Calculated properties

formula  system  theory  remark  diagonal component of the surface stress tensor along the 7.29 Å cell edge (tension positive) [N/m]  in-plane surface stress normal to the 7.29 Å lattice vector (positive = tensile) [N/m]  magnitude of the surface shear stress along the 7.29 Å cell edge [N/m]
m-Hf0.5Zr0.5O2 (111) slab in vacuum (P21/c, 5 cation layers)  Hf and Zr on alternate atomic planes, top and bottom surfaces each with 4 × (2 F in place of one O) per 49 Å² cell  r2SCAN+rVV10  not checked against measurements  -0.63  1.07  0.97